First-principles data

compound, case, method, remark, result
bare TiN(100), "Si2Cl6 adsorbed on a full inhibitor layer of aniline (bound by aniline → C6H6N* + ½ H2; 4.5 per nm²), 1.78 nm² cell, gas at 10 Pa", transition-state theory on r2SCAN+rVV10, not checked against measurements; its electronic state is in doubt; with estimated vibrations, "lg θ_eq for molecular adsorption at 400 °C, with no reactions considered -10.9"
clean ruthenium (0001) surface, "tetraisopropoxohafnium adsorbed on a full inhibitor layer of (dimethylamino)trimethylsilane (bound by SiMe3(NMe2) → SiC5H14N* + ½ H2; 1.9 per nm²), 1.57 nm² cell, gas at 10 Pa", transition-state theory on r2SCAN+rVV10, not checked against measurements; with estimated vibrations, "lg θ_eq for molecular adsorption at 250 °C, with no reactions considered -8.7"
bare Cu(111), "tris(tert-butoxy)(hydroxy)silane adsorbed, 1.48 nm² cell, gas at 10 Pa", transition-state theory on r2SCAN+rVV10, -, "lg θ_eq for molecular adsorption at 250 °C, with no reactions considered -2.1"
hydroxylated monoclinic HfO2(-111) surface with 2.3 terminal and 2.3 bridging OH groups per nm², "bis(ethylcyclopentadienyl)ruthenium adsorbed on a full inhibitor layer of (dimethylamino)trimethylsilane (bound by SiMe3(NMe2) + H* → SiC3H9* + C2H7N; 3.1 per nm²), less one molecule per cell,, 1.31 nm² cell, gas at 10 Pa", transition-state theory on optB88-vdW//r2SCAN+rVV10, not checked against measurements; the reference layer relaxed to a lower form; with estimated vibrations, "lg θ_eq for molecular adsorption at 250 °C, with no reactions considered -7.2"
methyl-functionalized amorphous SiO2 (model of SiOCH) with 2.8 Si-CH3/nm² and 1.4 OH/nm², "tricarbonyl(trimethylenemethane)ruthenium adsorbed on a full inhibitor layer of (tert-butyl)(dimethylamino)dimethylsilane (bound by SiMe2(tBu)(NMe2) + H* → SiC6H15* + C2H7N; 0.7 per nm²), 1.45 nm² cell, gas at 10 Pa", transition-state theory on optB88-vdW//r2SCAN+rVV10, not checked against measurements; one patch of a glass that a learned potential made; the slab may have a lower form; with estimated vibrations, "lg θ_eq for molecular adsorption at 250 °C, with no reactions considered -7.1"
"clean c-TaN(100), distorted", "tetrakis(dimethylamido)hafnium adsorbed on a full inhibitor layer of ethanol (bound by EtOH → C2H5O* + ½ H2; 7.8 per nm²), 1.54 nm² cell, gas at 10 Pa", transition-state theory on optB88-vdW//r2SCAN+rVV10, not checked against measurements; its electronic state is in doubt; the ideal slab's distortion is peculiar to this cell; with estimated vibrations, "lg θ_eq for molecular adsorption at 250 °C, with no reactions considered -8.6"
"W(110)-(2×1)-O (0.5 ML, threefold hollow sites)", "HfCl4 adsorbed on a full inhibitor layer of (dimethylamino)trimethylsilane (bound by SiMe3(NMe2) → SiC3H9* + C2H6N*; 1.2 per nm²), less one molecule per cell,, 1.70 nm² cell, gas at 10 Pa", transition-state theory on r2SCAN+rVV10, not checked against measurements; with estimated vibrations, "lg θ_eq for molecular adsorption at 250 °C, with no reactions considered 0.0"
(0001) surface of β-Si3N4 with 6.0 OH and 6.0 NH groups per square nanometre, "bis(ethylbenzene)molybdenum adsorbed, 1.50 nm² cell, gas at 10 Pa", transition-state theory on rev-vdW-DF2//r2SCAN+rVV10, not checked against measurements; the slab has a lower form, "lg θ_eq for molecular adsorption at 250 °C, with no reactions considered -7.6"